Calculated properties

HSE06 predicts that a nearest-neighbor W(Hf)–v(O) pair in HfZrO4 (hafnium zirconate) [Pc, #7] (polar orthorhombic phase, Hf and Zr in alternate (001) planes, charge +1, spin 1/2, on the O site with 2 Hf and 2 Zr at a mean 2.19 Å, about C1 symmetry, nucleus: Zr with 6 O at 2.06 to 2.23 Å, 3.41 Å from the atom with the most spin) (remark: hardly checked against measurements for such a metal; the isotropic part is numerically unsure by about 3 MHz; the isotropic part lacks core polarization) has a zirconium-91 principal hyperfine coupling (smallest in magnitude) of 12.3 MHz, an intermediate-magnitude principal value of the ⁹¹Zr hyperfine tensor of 13.7 MHz and a largest-magnitude principal value of the ⁹¹Zr hyperfine tensor of 18.7 MHz.